First-principles data

HSE06-D3(BJ)//r²SCAN+rVV10 gives the reaction N-H* + MgCp2 → N-Mg(C5H5)* + CpH (first ligand exchange) on β-Si₃N₄(0001) substrate with reactive-site densities of 6.0 NH₂/nm² and 6.0 NH/nm² (1.50 nm² cell) (remark: not checked against measurements; includes a rearrangement after desorption) a desorption energy of the gaseous product of -0.24 eV.

r2SCAN predicts that one C atom captured by the Ni monovacancy in trinickel silicide [#221] (C next to 5 Ni) has a d_min(C-Ni) of 1.78 Å and a C–vacancy distance (vacancy on the nearest ideal Ni site) of 1.56 Å.